AlCu (space group P4/mmm), +2.25% biaxial strain in the (001) plane, other dimensions held / DFT-r2SCAN / calculated energy band gap 0.00 eV [expt.: unstrained AlCu (body-centered orthorhombic): band gap = 0 eV (metallic, no gap)]
InGa3Se2S2 (space group P3m1) / PBE0 / calculated energy band gap 2.50 eV
Pt3PdSi4 (space group Pm), +2.4% (100) biaxial strain, out-of-plane dimension fixed / DFT-PBEsol / calculated energy band gap 0.00 eV
CuAlCr4S8 (space group F-43m), at 12 GPa / DFT-HSE06 / calculated energy band gap 1.19 eV
HgCd3S3Te (space group Cm) / PBE+D3 / calculated energy band gap 0.21 eV
Al2InGaS6 (space group R3) / PBE0@PBE / calculated energy band gap 3.03 eV
cubic hafnium(IV) oxide, at a pressure of 16 GPa / DFT-PBEsol / calculated energy band gap 3.82 eV [expt.: HfO2 (monoclinic, P21/c) at ambient pressure: band gap = 5.7 eV]
Ti2CN (space group Cm) / rSCAN / calculated energy band gap 0.00 eV
Ag5FCl4 (space group I4/mmm) / HSE06@PBE / calculated energy band gap 1.73 eV
CsTlP2S6 (space group Imm2), -1.2% isotropic strain within the (100) plane / PBE0@PBE / calculated energy band gap 3.50 eV
Ti2PtNiSi4 (space group Pm), +1% isotropic strain within the (001) plane / DFT (LDA) / calculated energy band gap 0.00 eV
Ga5AlP6 (space group C222), +1.2% isotropic strain within the (001) plane / HSE06@PBE / calculated energy band gap 2.09 eV